- gaseous CHFBrI, name: bromofluoroiodomethane: ωB97X-D3(BJ) Hirshfeld charge on the C atom 0.01 e, Hirshfeld charge on the H atom 0.07 e, Hirshfeld charge on the F atom -0.08 e, Hirshfeld charge on the Br atom -0.02 e, Hirshfeld charge on the I atom 0.02 e
- pyridine adsorbed on bare GaAs(110), associative (non-dissociative) adsorption at 0.74 nm⁻²: r2SCAN+rVV10 shortest bond from adsorbate N to surface Ga 2.09 Å
- a-InGaZnO4, O atom (bonded to 1 In and 3 Zn; 2.63 Å from the defect) at interstitial H (charge -1; as H on metal; nearest metals In at 1.9 Å, Zn at 2.1 Å, Ga at 2.1 Å, Zn at 2.3 Å and In at 3.1 Å): HSE06 on r2SCAN geometries (remark: such values missed their lab check; a learned potential made the glass; usually not the lowest form at this charge) quadrupole coupling C_Q of ¹⁷O -2.50 MHz
- HfO2 (polar orthorhombic Pca2₁) doped with Mg on 3.12% of the cation sublattice and charge-balanced by vacancies on 1.56% of O sites, Hf31MgO63 SQS (one configuration), (001) film strained biaxially by 0%, collective polarization reversal, anions crossing the cation planes, Pbcm-mediated: r2SCAN+rVV10 mean travel of the anions relative to the cations 0.696 Å, effective charge of an anion over its travel -2.02 e
- (2×1)-reconstructed Si0.5Ge0.5(100) surface with every dimer atom capped by a single H, recoil ejection of GeH from the surface, kick 25° from the outward normal at a random open azimuth to the group GeH as a whole, which has 2 Ge-Ge and 1 Ge-Si bonds to the surface and whose Ge lies 1.45 Å below the highest atom, 1.22 nm² cell at 0 K, one trajectory after a recoil of 8.49 eV: r2SCAN molecular dynamics largest displacement in the slab (as the GeH comes clear) 1.36 Å
- polar o-Hf0.5Zr0.5O2 with 6.25% of the cations replaced by Ge, Hf15Zr15Ge2O64 SQS (one configuration), (111) film strained biaxially by +2%, collective polarization reversal, anions crossing the cation planes, Pbcm-mediated: DFT (LDA) (remark: not checked against measurements) switching barrier 186.2 meV per formula unit, energy of the reversed state relative to the start, with the dopants left in place 9.0 meV per formula unit, spontaneous polarization (half the charge switched along c) 79.7 μC/cm²
- H-transfer step from adsorbed CH3N(C)CH3 to the Rh(111) surface, CH3N(C)CH3* → CH3N(C)CH2* + H*: RPBE//rev-vdW-DF2 (remark: not checked against measurements) reaction energy (each species adsorbed separately) 0.75 eV
- fcc Ir(110) with an O coverage of 15.1 atoms/nm², randomly deposited and annealed, average of 2 samples, 125 Å² surface supercell: DFT-r2SCAN (remark: not checked against measurements) fraction of reflected electrons that keep their in-plane wavevector 0.23, fraction of electrons reflected into another band 0.51
- a-Ga-Zn-O (cation ratio Ga:Zn = 1:1), O atom (bonded to 2 Ga and 1 Zn; 3.00 Å from the defect) at an O vacancy (charge 0; the missing O was bonded to 3 Ga; nearest metals Ga at 1.5 Å, Ga at 1.7 Å, Ga at 2.7 Å, Zn at 3.1 Å and Zn at 3.2 Å): DFT-r2SCAN (remark: such values missed their lab check; a learned potential made the glass) quadrupole coupling C_Q of ¹⁷O 4.69 MHz, field-gradient asymmetry η 0.47
- reaction Ru(tmm)(CO)3(g) + 4 SiHCl3(g) → RuSi(s) + 3 SiCl4(g) + 2 C2H2(g) + 3 CO(g) + 3 H2(g), tmm: trimethylenemethane: ωB97M-V with measured sublimation enthalpies and rev-vdW-DF2's formation energy of the solid (remark: this method missed its lab check) reaction enthalpy at 298 K 3.81 eV
- substitutional Ti on the Si site at the Si-terminated CoSi2(111)/β-Si3N4(0001) coincidence interface, solute on the most open Si site, one per 0.49 nm², 4:1 cell match, 0° rotation, Si3N4 strain -1.2% and -1.2%: DFT-r2SCAN (remark: not checked against measurements; an idealized interface, with no sites tried inside the Si3N4) segregation energy from a substitutional site in bulk CoSi2 (negative if bound) 0.04 eV
- HfO2/SiO2 on Si0.75Ge0.25(001) strained to Si, Si atom (bonded to 1 O at 1.65 Å and 3 Si at 2.38 to 2.50 Å; 1.3 Å from the defect's centre; 0.4 Å into the Si0.75Ge0.25 from the Si0.75Ge0.25/SiO2 interface at the channel's upper face) at an O vacancy (charge 0; at the Si0.75Ge0.25/SiO2 interface at the channel's upper face) in a stack: PBEsol ΔSCF on HSE06 geometries (remark: atoms' shifts narrowly missed their lab check; one small model of the interface; the alloy is an ordered stand-in; the frozen core made Si's shifts 12% too large in test molecules) core-level Si 2p binding-energy shift (relative to the mean line inside the Si0.75Ge0.25 without the defect) 1.05 eV, initial-state part of the Si 2p shift (relative to the mean line inside the Si0.75Ge0.25 without the defect) 0.76 eV, final-state (screening) part of the Si 2p shift (relative to the mean line inside the Si0.75Ge0.25 without the defect) 0.29 eV
- aqueous conversion of [FeCl3(H2O)3] (distorted octahedral, sextet) to [FeCl3(H2O)2] (trigonal bipyramidal, sextet), atom balance closed with H2O(liq): ωB97M-V/SMD//B3LYP-D4 with no outer waters (remark: not checked against measurements) standard Gibbs energy change at 25 °C 9.8 kJ/mol
- clean TiN (100) facet, reaction MoOCl4 → MoOCl3* + Cl* at a full inhibitor layer of acetylacetone (enol) (bound by Hacac → C5H7O2* + ½ H2; 3.4 per nm²), 1.78 nm² surface unit cell, gas-phase pressure of 10 Pa: transition-state theory on optB88-vdW//r2SCAN+rVV10 (remark: not checked against measurements; a product has no bond to the surface, and might desorb; each molecule is taken to wait as the bound ion; its electronic state is in doubt; the adsorbed precursor is ionized, so this holds only at about one per cell; the product can fall back, so it assumes a further step that takes 1 s; with estimated vibrations) log10 of the net rate per site in s⁻¹, ignoring competing reactions (250 °C) -6.4, log10 of the net rate per site in s⁻¹, ignoring competing reactions (400 °C) -5.4, log10 of the net rate per site in s⁻¹, ignoring competing reactions (550 °C) -4.7
- Cu [Fm-3m], P substituting for Cu at the (111) coherent twin boundary: DFT-r2SCAN (remark: this method missed its lab check) change in the fault energy per 1% of sites (estimated for a dilute random solution) -6.4 mJ/m²
- breaking of the silicon–oxygen bond of Si(OSiH3)(OH)2-OSiH3, a cluster mimicking SiO2, by the F⁻ anion with the NH4⁺ cation in water, extra explicit H2O: 3, etchant: 1 mol/L, preassociated, mechanism: associative: LC-ωPBE-D3(BJ)/SMD//B3LYP-D4 (remark: this method missed its lab check) Gibbs energy of the reactant complex relative to the separated reactants (25 °C) 14.8 kJ/mol, Gibbs energy of the first transition state relative to the separated reactants (Si-F forms, 25 °C) 42.4 kJ/mol, Gibbs energy of the intermediate relative to the separated reactants (adduct, 25 °C) 30.6 kJ/mol, Gibbs energy of the second transition state relative to the separated reactants (Si-O breaks, 25 °C) 71.4 kJ/mol, Gibbs energy of the product complex relative to the separated reactants (25 °C) 38.3 kJ/mol